DFT results

Ca3InSb3 (space group Pnma) by r²SCAN + spin-orbit coupling -> spin splitting ΔE<sub>VB</sub> 0.00 meV, VB spin-splitting coefficient α 0.00 eV Å, energy separation of the spin-split conduction bands 0.00 meV, spin-splitting parameter α of the conduction band 0.00 eV Å
Tl2HfTe3O12 (space group R-3m) by r²SCAN + spin-orbit coupling -> spin splitting ΔE<sub>VB</sub> 0.00 meV, VB spin-splitting coefficient α 0.00 eV Å, energy separation of the spin-split conduction bands 0.00 meV, spin-splitting parameter α of the conduction band 0.00 eV Å
double perovskite CuCs<sub>2</sub>SbBr<sub>6</sub> by r²SCAN + spin-orbit coupling -> spin splitting ΔE<sub>VB</sub> 0.00 meV, VB spin-splitting coefficient α 0.00 eV Å, energy separation of the spin-split conduction bands 0.00 meV, spin-splitting parameter α of the conduction band 0.00 eV Å
BiPO<sub>4</sub> (space group Pmn2<sub>1</sub>) by r²SCAN + spin-orbit coupling -> spin splitting ΔE<sub>VB</sub> 23 meV, energy separation of the spin-split conduction bands 650 meV
C<sub>14</sub>H<sub>15</sub>IO<sub>4</sub>S (space group P-1) by r²SCAN + spin-orbit coupling -> spin splitting ΔE<sub>VB</sub> 0.00 meV, VB spin-splitting coefficient α 0.00 eV Å, energy separation of the spin-split conduction bands 0.00 meV, spin-splitting parameter α of the conduction band 0.00 eV Å
6H-perovskite ZnBa<sub>3</sub>Sb<sub>2</sub>O<sub>9</sub> by r²SCAN + spin-orbit coupling -> spin splitting ΔE<sub>VB</sub> 0.00 meV, VB spin-splitting coefficient α 0.00 eV Å, energy separation of the spin-split conduction bands 0.00 meV, spin-splitting parameter α of the conduction band 0.00 eV Å
TaThLaN<sub>4</sub> (space group I4mm) by r²SCAN + spin-orbit coupling -> spin splitting ΔE<sub>VB</sub> 16 meV, energy separation of the spin-split conduction bands 0.00 meV, spin-splitting parameter α of the conduction band 0.24 eV Å
CuRbCl<sub>4</sub> (space group C2/c) by r²SCAN + spin-orbit coupling -> spin splitting ΔE<sub>VB</sub> 0.00 meV, VB spin-splitting coefficient α 0.00 eV Å, energy separation of the spin-split conduction bands 0.00 meV, spin-splitting parameter α of the conduction band 0.00 eV Å
MgCa<sub>3</sub>Li<sub>2</sub>Si<sub>2</sub>N<sub>6</sub> (space group C2/m) by r²SCAN + spin-orbit coupling -> spin splitting ΔE<sub>VB</sub> 0.00 meV, VB spin-splitting coefficient α 0.00 eV Å, energy separation of the spin-split conduction bands 0.00 meV, spin-splitting parameter α of the conduction band 0.00 eV Å
HgAsP (space group P3m1) by r²SCAN + spin-orbit coupling -> spin splitting ΔE<sub>VB</sub> 0.00 meV, energy separation of the spin-split conduction bands 0.00 meV
Sn<sub>2</sub>MgSe<sub>4</sub> (space group C2/m) by r²SCAN + spin-orbit coupling -> spin splitting ΔE<sub>VB</sub> 0.00 meV, VB spin-splitting coefficient α 0.00 eV Å, energy separation of the spin-split conduction bands 0.00 meV, spin-splitting parameter α of the conduction band 0.00 eV Å
Au<sub>2</sub>S (space group Cmcm) by r²SCAN + spin-orbit coupling -> spin splitting ΔE<sub>VB</sub> 0.00 meV, VB spin-splitting coefficient α 0.00 eV Å, energy separation of the spin-split conduction bands 0.00 meV, spin-splitting parameter α of the conduction band 0.00 eV Å
HfAg<sub>2</sub>BaS<sub>4</sub> (space group I222) by r²SCAN + spin-orbit coupling -> spin splitting ΔE<sub>VB</sub> 0.00 meV, VB spin-splitting coefficient α 0.10 eV Å, energy separation of the spin-split conduction bands 25 meV
C<sub>12</sub>H<sub>18</sub>S<sub>6</sub> (space group R-3) by r²SCAN + spin-orbit coupling -> spin splitting ΔE<sub>VB</sub> 0.00 meV, VB spin-splitting coefficient α 0.00 eV Å, energy separation of the spin-split conduction bands 0.00 meV, spin-splitting parameter α of the conduction band 0.00 eV Å
C14H15BrN2O (space group P21) by r²SCAN + spin-orbit coupling -> spin splitting ΔE<sub>VB</sub> 1 meV, energy separation of the spin-split conduction bands 0.00 meV
Sr<sub>3</sub>Cs<sub>2</sub>Br<sub>8</sub> (space group C2/m) by r²SCAN + spin-orbit coupling -> spin splitting ΔE<sub>VB</sub> 0.00 meV, VB spin-splitting coefficient α 0.00 eV Å, energy separation of the spin-split conduction bands 0.00 meV, spin-splitting parameter α of the conduction band 0.00 eV Å